Calculated properties

compound & symmetry & functional & result \\
\hline
chalcopyrite MgSiP₂ & - & DFT (r2SCAN) & number of 3p electrons per silicon atom in filled states 2.4; number of 3p electrons per phosphorus atom in filled states 4.2; P 3p-band center vs. VBM (occupied states) -2.32 eV \\
K₃LaGe₂O₇ & P6₃/mmc, #194 & DFT (r2SCAN) & number of 3p electrons per potassium atom in filled states 6.0; K 3p-band center vs. VBM (occupied states) -12.25 eV; number of 5d electrons per lanthanum atom in filled states 1.2; La 5d-band center vs. VBM (occupied states) -2.10 eV; number of 4f electrons per lanthanum atom in filled states 0.3; La 4f-band center vs. VBM (occupied states) -1.24 eV \\